{"compound": "A15 Nb3Sn", "space_group": "#223", "method": "r2SCAN meta-GGA", "hyperbolic bandwidth [eV]": 0.00, "chroma in the L*a*b* color space": 3, "L*": 79, "a*": 3, "b* value": 1, "lowest plasma energy ħω_p over all polarisations [eV]": 3.61}
{"compound": "Sc2GeO5", "space_group": "#15", "method": "DD-r²SCANH with spin-orbit coupling", "DD-r²SCANH Eg(min. direct) − Eg(fundamental) [eV]": 0.01}
{"compound": "Cu6CoO8Cl", "space_group": "Fm-3m", "method": "r²SCAN+U", "incompressibility [GPa]": 163}
{"compound": "Sc8InS4", "space_group": "#87", "method": "anisotropic Eliashberg theory in r²SCAN", "superconducting transition temperature from anisotropic Eliashberg theory in r2SCAN, including any correction for spin-orbit coupling [K]": 0.0}
{"compound": "rock-salt BaO", "space_group": "Fm-3m", "method": "HSE06, on the structure from r²SCAN+rVV10", "optical dielectric constant ε∞ calculated with HSE06": 3.68, "measured": "electronic permittivity 3.8 (rock-salt)"}
{"compound": "Cs2ZrW3O12", "space_group": "#5", "method": "r²SCAN+rVV10", "magnetic moment [μ_B/atom]": 0.00}
{"compound": "Cs2LiGa3F12", "space_group": "#166", "method": "r²SCAN0", "remark": "without LO-TO splitting", "highest-frequency Γ mode without LO–TO splitting [1/cm]": 621}
{"compound": "FeRh", "space_group": "#166", "method": "r2SCAN meta-GGA", "mass per unit volume [g cm⁻³]": 10.08, "signed distance to the hull of all other phases (positive above) [meV atom⁻¹]": 154, "crystal binding energy relative to isolated atoms [eV atom⁻¹]": 5.13, "D(EF) [per eV per atom]": 0.80}